According to optB88-vdW//r²SCAN+rVV10, the reaction Si-H* + Hf(NMe2)4 → Si-Hf(NMe2)3* + HNMe2 (Hf(NMe2)4 = tetrakis(dimethylamido)hafnium) on H-terminated Si₀.₅Ge₀.₅(100)-(2×1) (one H per dimer atom) (supercell area of 1.22 nm²) (remark: not checked against measurements; one random arrangement of the alloy) has a reaction energy (from the separated reactants to the adsorbed products) of -0.84 eV, a reaction energy (from the separated reactants to the separated products) of -0.28 eV and a desorption energy of the gaseous product of 0.56 eV. At the rev-vdW-DF2//r²SCAN+rVV10 level, the reaction Ru(EtCp)(NC4H4) → Ru(EtCp)* + NC4H4* (Ru(EtCp)(NC4H4) = (ethylcyclopentadienyl)(pyrrolyl)ruthenium) on bare Ru(0001) (1.01 nm² cell) (remark: not checked against measurements) shows a reaction energy (from the separated reactants to the adsorbed products) of -3.54 eV. At the RPBE//rev-vdW-DF2 level, the reaction Ti(NH2)Br* → Ti(NH)Br* + H* on N/Ti-terminated TiN(100) (remark: this method puts whole depositions too far uphill) shows a reaction energy (each species adsorbed separately) of 0.59 eV. According to optB88-vdW//rev-vdW-DF2, scission of CH₃CHCH₃* into CH₃CCH₃* and H* on γ-TiAl(110) terminated by Al (remark: not checked against measurements) has a reaction energy (each species adsorbed separately) of 0.13 eV. At the r²SCAN+rVV10//rev-vdW-DF2 level, *CH₃CHCHC → *CH₂CHCHC + *H on the Al/Rh-terminated RhAl(110) facet (remark: not checked against measurements) shows a reaction energy (each species adsorbed separately) of -0.05 eV. At the rev-vdW-DF2 level, scission of surface-bound CHCCCCH into surface-bound CHCCC and CH on Mo(110) (remark: not checked against measurements) shows a reaction energy (each species adsorbed separately) of -0.70 eV. At the RPBE//rev-vdW-DF2 level, the reaction Sc(MeCp)3* → Sc(cyclo[C(CH2)CHCHCHCH])(MeCp)2* + H* on Al/Sc-terminated Al3Sc(111) (remark: this method puts whole depositions too far uphill; a bond is so stretched that an adsorbate may be little more than its pieces) shows a reaction energy (each species adsorbed separately) of 0.68 eV. At the optB88-vdW//rev-vdW-DF2 level, the reaction CH3C(CH2)OH* → CH2C(CH2)OH* + H* on Cu(111) (remark: not checked against measurements) shows a reaction energy (each species adsorbed separately) of 0.50 eV. According to r²SCAN+rVV10//rev-vdW-DF2, dissociation of adsorbed Ir(cyclo[C(CH₂)CHCHCHCH]) into Ir* and cyclo[C(CH₂)CHCHCHCH]* on Ir(111) (remark: this method puts whole depositions too far uphill) has a reaction energy (each species adsorbed separately) of 0.05 eV. According to RPBE//rev-vdW-DF2, the elementary step Ta(cyclo[CCHCHCHCH])(CO)₄* → Ta(CO)₄* + cyclo[CCHCHCHCH]* over TaSi₂(101̄2) with Si termination (remark: this method puts whole depositions too far uphill; the surface itself rearranges) has a reaction energy (each species adsorbed separately) of -0.81 eV. At the r²SCAN+rVV10 level, the etch step F2(g) → F (on a further Si and a further Si) + F (on its neighbour Si), with the surface's Si-Si parted (the first reaction of F2 near the Ge-Si back bond of (*Si)2(*SiH)GeH; Ge in place of the reacting Si atom) on Si(100)-(2×1) slab fully H-capped at the dimers, one H per dimer atom (cell area 1.18 nm²) (remark: not checked against measurements) shows a reaction energy (from the separated reactants to the product) of -5.61 eV. At the RPBE//rev-vdW-DF2 level, SiH₃SiH₂* dissociation into SiH₃* + SiH₂* on the silicon-terminated (210) surface of TiSi (b < c < a setting) (remark: not checked against measurements) shows a reaction energy (each species adsorbed separately) of 0.33 eV. At the RPBE//rev-vdW-DF2 level, W(CO)₆* dissociation to W(CO)₅* + CO* on Si-terminated WSi₂(112) (tetragonal phase) (remark: this method puts whole depositions too far uphill) shows a reaction energy (each species adsorbed separately) of -0.07 eV. According to PBE0-D3(BJ) on r²SCAN+rVV10 geometries, the reaction Si-N + NH3 → Si-NH2 + H-N of one molecule with one Si-N bond in amorphous phase of Si₃N₄ (single reaction site picked for a low TS: breaking bond 1.8 Å, first shell of attacked Si 4 N, first shell of leaving N 3 Si, angles to the bond at leaving atom 114° and 115°) (remark: the same calculation in r2SCAN+rVV10 missed its lab check on reaction energies; a learned potential made the glass; other bonds change too; the attacked bond doesn't fully break) has a reaction energy (from the free gas and the empty glass, negative if favourable) of 0.24 eV. According to rev-vdW-DF2, the RuCl(CO)₃ + AlH₃Cl → RuHCl(CO)₃ + AlH₂Cl reaction with all species adsorbed on Al-terminated RuAl(100) (remark: this method puts whole depositions too far uphill) has a reaction energy (each species adsorbed separately) of 0.64 eV. According to optB88-vdW//rev-vdW-DF2, cleavage of hydrogen from surface-bound SiHN(CH₃)₂, with SiN(CH₃)₂ and H both staying adsorbed, on Mo₅Si₃(110) terminated by silicon (remark: not checked against measurements) has a reaction energy (each species adsorbed separately) of -0.38 eV. According to RPBE//r²SCAN+rVV10, the etch step *AlF2 + *F → AlF3(g) (the Al is an adatom, and takes F from the terrace) on Al(111) with a terrace F coverage of 0.9 nm⁻² (cell area 1.10 nm²) (remark: not checked against measurements) has a reaction energy (to the separated products) of 0.11 eV, a reaction energy (to the adsorbed products, before desorption) of -0.67 eV and a desorption energy of the gaseous product of 0.78 eV. According to rev-vdW-DF2, H* + MoF₆* → HF* + MoF₅* on Si-terminated tetragonal MoSi₂(112) (remark: this method puts whole depositions too far uphill) has a reaction energy (each species adsorbed separately) of 0.79 eV. According to optB88-vdW//r²SCAN+rVV10, the reaction triazole → C2H2N3* + H* (by N-H scission; triazole = 1,2,4-triazole) on amorphous Al₂O₃ with 7.2 OH/nm² (supercell area of 1.11 nm²) (remark: not checked against measurements; one patch of a glass that a learned potential made; other bonds change too; the slab has a lower form) has a reaction energy (from the separated reactants to the adsorbed products) of -1.06 eV. At the r²SCAN+rVV10 level, the reaction MoO2Cl2 → MoO2Cl* + Cl* at a full inhibitor layer of (dimethylamino)trimethylsilane (bound by SiMe3(NMe2) + H* → SiC3H9* + C2H7N; 2.5 per nm²), less one molecule per cell, on amorphous HfO2 with 6.7 OH per nm² (1.19 nm² cell) (remark: not checked against measurements; one patch of a glass that a learned potential made) shows a reaction energy (from the separated reactants to the adsorbed products) of -1.80 eV. According to rev-vdW-DF2, NH_ads → H_ads + N_ads on CoSi₂(111), Si-terminated (remark: not checked against measurements; the surface itself rearranges) has a reaction energy (each species adsorbed separately) of 0.59 eV. According to r²SCAN+rVV10, the etch step *PtF2 + *F → PtF3(g) (the Pt is an adatom, and takes F from the terrace) on Pt(111) with a terrace F coverage of 3.7 nm⁻² (cell area 1.07 nm²) (remark: not checked against measurements; its electronic state is in doubt; the open-shell product is less sure) has a reaction energy (to the separated products) of 3.46 eV and a desorption energy of the gaseous product of 3.68 eV. At the RPBE//rev-vdW-DF2 level, the reaction AlCpCl2* → AlCl2* + (Cp)* on Al-terminated θ-CuAl2(001) (remark: this method puts whole depositions too far uphill) shows a reaction energy (each species adsorbed separately) of -0.03 eV. At the r²SCAN+rVV10//rev-vdW-DF2 level, the reaction Rh(cod)* → Rh(cyclo[CCH2CH2CHCHCH2CH2CH])* + H* on Rh(211) (cod: 1,5-cyclooctadiene) (remark: this method puts whole depositions too far uphill; the slab's lower magnetic state isn't used) shows a reaction energy (each species adsorbed separately) of -0.29 eV.